First-principles data

Ta-Nb-Cu-Al compound TaNbCu₂Al₂ (Amm2), neutral Cu on the Al site (Cu_Al) (next to 2 Al, 4 Cu, 3 Nb and 3 Ta), 36-atom host supercell by r2SCAN → average outward relaxation of the first-neighbor shell around the defect -0.024 Å, greatest distance moved by any host atom 0.059 Å
In4GaPAs4 (Cm), (010) surface, 8.4 Å film by r2SCAN+rVV10 → E_vac − E_VBM 5.22 eV
iron nitride (Fe₃N₂) (Pnma) by PBEsol → V/N 8.2 Å^3/atom
tungsten aluminum oxide (WAlO₄) (Cmmm), (100) surface, thickness t = 6.3 Å by r2SCAN+SOC → surface energy γ 1.94 J m-2
Mg₂ZnCdS₃Se (P4/mmm) by PBEsol (remark: doubtful: the cell and its end members may not have kept one structure) → enthalpy of mixing ΔH_mix from the P4/mmm end members Mg₂Cd₂S₃Se and Mg₂Zn₂S₃Se 22.59 meV atom⁻¹
orthorhombic silver aluminate by PBEsol → formation enthalpy -1.88 eV/atom
barium strontium zirconium oxide (BaSrZr₂O₆) (Imm2) by PBEsol → formation enthalpy -3.41 eV/atom
indium germanide (In₂Ge) (Fm3̄m), (110) surface, thickness t = 9.5 Å by WC (remark: doubtful) → DOS near EF (about ±0.2 eV) 0.556 states/eV per atom